Computed values

When an O atom (bonded to 1 In and 2 Zn; to 1 In, 1 Ga and 2 Zn without the defect; 3.63 Å from the defect) at an O vacancy (charge 0; the missing O was bonded to 2 Ga and 1 Zn; nearest metals In at 2.1 Å, Zn at 2.1 Å, Ga at 2.2 Å, Ga at 2.9 Å and In at 3.2 Å) in amorphous InGaZnO4 is calculated with r2SCAN (remark: not checked against measurements; a learned potential made the glass; with the core hole its sign may differ), the O 1s XPS binding energy shift (initial-state approximation) referenced to the mean of all O sites in the defect-free film is -0.40 eV and the change in the atom's initial-state O 1s binding energy on introducing the defect is -0.31 eV.